Simulation summary

neutral OV center in 3C-SiC under (+1.8, +1.8, 0)% strain / r2SCAN / no-phonon line energy: 1.284 eV / total HR factor (S): 1.78 / radiative lifetime τ_rad: 28.2 ns
hBN with C on B(0,0) N(0,0) and O on N(-1,0) and Be on B(1,0) / PBE / no-phonon line energy: 3.128 eV / total HR factor (S): 1.02 / excited-to-ground-state difference in static dipole moment (Δμ): 4.47 D / T1 energy above the ground state: 2.83 eV